First-principles data

At the r2SCAN level, Fe₂Co₈Rh [C2/m] shows a density of states at the Fermi level of 0.72 per eV per atom.

According to r²SCAN+rVV10, LaMgTe₂ [Amm2] has a density of states at the Fermi level of 0.12 per eV per atom.

According to r2SCAN, Y₆AgAl₂ [Immm] has a density of states at the Fermi level of 0.60 per eV per atom.

According to r2SCAN, VZn [P2₁/m] has a density of states at the Fermi level of 0.54 per eV per atom.

At the r2SCAN level, Pd₄Pt₄Sn [I4/mmm] shows a density of states at the Fermi level of 1.02 per eV per atom.

According to r2SCAN, Y₂Fe₃B₆ [Cmmm] has a density of states at the Fermi level of 0.30 per eV per atom.

According to r2SCAN, RhInGa [P6̄2m] has a density of states at the Fermi level of 0.29 per eV per atom.

At the r2SCAN level, Y₅Rh₄Sn [P4/mmm] shows a density of states at the Fermi level of 0.37 per eV per atom.